Computed values

Crystal; System; Theory; Quadrupole coupling eQVzz/h of ⁷⁵As [MHz]; Net spin on the atom (in its Voronoi cell) [electrons]
zincblende AsGa; As_Ga–Be_Ga, charge 0, spin 1/2, about Cs symmetry, nucleus: As with 3 Ga at 2.46 to 2.47 Å and 1 As at 2.58 Å, with the most spin; PBEsol on HSE06 geometries; 106; 0.165